Within hybrid DFT (HSE06), a chromium-for-germanium substitution in rutile GeO2 in P4_2/mnm (charge +1, spin 1/2, about D2h symmetry, nucleus: Ge with 6 O at 1.87 to 1.96 Å, 3.46 Å from the atom with the most spin, mean of 4 alike) (remark: the sign means little, as η is near 1) is found to have a quadrupole coupling eQVzz/h of ⁷³Ge of -21.0 MHz and a field-gradient asymmetry η of 0.97.